Computed values

Formula	Space group	Case	Theory	Result
Ga4P3Sb	P1	Te substituting for Sb, 1 in 4	r²SCAN+D3(BJ)	computed widest gap near the Fermi level 0.925 eV; computed gap between filled and empty levels 0.000 eV
Ni2LaMgAs2	C2/m, monoclinic	indium substituting for magnesium (In_Mg), 1 out of 4	DFT-r2SCAN	lattice constant a 7.147 Å; lattice constant b 4.124 Å; lattice constant c 7.156 Å; mean distance from the doped site to its 12 nearest neighbours 2.789 Å; change in volume per atom 1.498 %